- Au3KSn3 (Pmmn, #59): r2SCAN+SOC density of states within about 0.4 eV of the Fermi level 0.324 states/eV per atom
- N4Ta2TiZr (Pmm2, #25), niobium substituting for zirconium (NbZr), under -1% of biaxial strain in the (001) plane (on the ordered crystal's own axes), 1 in 4: DFT (PBEsol) density of states within about 0.4 eV of the Fermi level 0.346 states/eV per atom
- Au4GaLa2Si3 (P-4m2, #115), lead substituting for silicon (PbSi) (4-fold site), 1 in 12: r2SCAN meta-GGA density of states within about 0.4 eV of the Fermi level 0.343 states/eV per atom
- Ta2WSe4Te2 (P3m1), neutral Te vacancy (site 2 of 2), 36-atom cell: rVV10 (remark: doubtful: the cell isn't fully relaxed) density of states within about 0.4 eV of the Fermi level 0.557 states/eV per atom
- Ag8Ge (C2/m, #12): AM05 (remark: doubtful) density of states within about 0.4 eV of the Fermi level 0.257 states/eV per atom
- purple plague (Al2Au), tantalum substituting for aluminum (TaAl), 1 in 32: r2SCAN+SOC (remark: doubtful) density of states within about 0.4 eV of the Fermi level 0.301 states/eV per atom
- TeZr7 (Fm-3m, #225), phosphorus substituting for tellurium (PTe), 1 in 4: r2SCAN+SOC density of states within about 0.4 eV of the Fermi level 1.121 states/eV per atom
- Al4IrPt2 (C2/m, #12): SG4 density of states within about 0.4 eV of the Fermi level 0.142 states/eV per atom
- Mo5V4 (C2/m, #12): HISS density of states within about 0.4 eV of the Fermi level 0.572 states/eV per atom
- InIrY4 (F-43m, #216), silver substituting for iridium (AgIr), 1 in 4: DFT (PBEsol) density of states within about 0.4 eV of the Fermi level 0.890 states/eV per atom
- AlAuNb (P-6m2, #187), germanium substituting for aluminum (GeAl), 1 in 12: DFT-LDA density of states within about 0.4 eV of the Fermi level 0.663 states/eV per atom
- A15 Cr3Rh, scandium substituting for chromium (ScCr), 1 in 24: DFT (PBEsol) (remark: doubtful) density of states within about 0.4 eV of the Fermi level 1.404 states/eV per atom, spin polarisation near the Fermi level 1.45 %, net spin moment of the cell 1.773 μB, largest spin moment on one atom 0.669 μB
- Ga3Sr2 (Cmcm, #63): BLYP density of states within about 0.4 eV of the Fermi level 0.575 states/eV per atom
- CNi3 (P6322, #182), palladium substituting for nickel (PdNi), 1 in 18: r2SCAN-L density of states within about 0.4 eV of the Fermi level 0.672 states/eV per atom
- Zr3Co8In (P3m1): DFT (PBEsol) density of states within about 0.4 eV of the Fermi level 1.265 states/eV per atom, spin polarisation near the Fermi level -23.47 %, largest spin moment on one atom 0.757 μB
- CoCuNi2Pt (C2, #5): r2SCAN meta-GGA density of states within about 0.4 eV of the Fermi level 0.913 states/eV per atom, spin polarisation near the Fermi level -65.05 %, largest spin moment on one atom 2.045 μB, energy of mixing from CoNi2Cu2 and CoNi2Pt2 in the Imm2 structure -14.47 meV/atom
- CaO4Ti2 (Cmcm, #63), sodium substituting for titanium (NaTi), 25% Na: DFT (PBEsol) density of states within about 0.4 eV of the Fermi level 0.081 states/eV per atom
- AgBa6Mg5 (Cmmm, #65): HSE06 hybrid DFT density of states within about 0.4 eV of the Fermi level 0.815 states/eV per atom
- Hf6NiSe2 (P31m): HSEsol density of states within about 0.4 eV of the Fermi level 0.456 states/eV per atom
- V12NiSi3 (Pmmm), neutral Si vacancy (site 2 of 2), 32-atom cell: HSE06 hybrid DFT density of states within about 0.4 eV of the Fermi level 0.760 states/eV per atom
- O9Sr3Ta2Ti (P-3m1, #164), nitrogen substituting for oxygen (NO) (next to 2 Ta), 3.7% N: HSE06 hybrid DFT density of states within about 0.4 eV of the Fermi level 0.181 states/eV per atom
- AsMnPdPt4 (P4/mmm, #123), molybdenum substituting for manganese (MoMn), 1 in 4: DFT (PBEsol) density of states within about 0.4 eV of the Fermi level 0.451 states/eV per atom, spin polarisation near the Fermi level 8.47 %, net spin moment of the cell 14.78 μB, largest spin moment on one atom 4.082 μB
- Al3Co6NbTi2 (Pmm2, #25): r2SCAN+rVV10+SOC density of states within about 0.4 eV of the Fermi level 0.695 states/eV per atom
- C3N2Ti8 (C2/m, #12): DFT (PBEsol) density of states within about 0.4 eV of the Fermi level 0.466 states/eV per atom
- Nb2S (C2/m): r2SCAN meta-GGA density of states within about 0.4 eV of the Fermi level 0.542 states/eV per atom
- MoS8Ta2V (Pmm2, #25), neutral sulfur-on-tantalum antisite defect (S_Ta) (site 1 of 2), 24-atom cell: DFT-LDA density of states within about 0.4 eV of the Fermi level 0.531 states/eV per atom, spin polarisation near the Fermi level -3.32 %, net spin moment of the cell 1.627 μB, largest spin moment on one atom 0.568 μB
- ZrTa2Pt2Se10 (P3m1), Sb substituting for Pt (site 2 of 2), 1 in 6: r2SCAN+D3(BJ) density of states within about 0.4 eV of the Fermi level 0.336 states/eV per atom
- CaC6 (R-3m), La substituting for Ca, 1 in 8: r2SCAN meta-GGA density of states within about 0.4 eV of the Fermi level 0.196 states/eV per atom
- LaAlPbGe (P3m1): HSE06 hybrid DFT density of states within about 0.4 eV of the Fermi level 0.384 states/eV per atom, highest zone-centre vibration of the computed cell 290.4 cm⁻¹, energy of mixing from LaAlGe2 and LaAlPb2 in the P-3m1 structure 61.70 meV/atom
- Bi2SnZn (I-42d, #122), lead substituting for tin (PbSn), 1 in 8: N12 density of states within about 0.4 eV of the Fermi level 0.177 states/eV per atom
- MoP2 (Cmc21, #36), arsenic substituting for molybdenum (AsMo), 25% As: WC density of states within about 0.4 eV of the Fermi level 0.290 states/eV per atom
- CuGaGe (F-43m, #216), cadmium substituting for gallium (CdGa), 1 in 8: r2SCAN meta-GGA density of states within about 0.4 eV of the Fermi level 0.324 states/eV per atom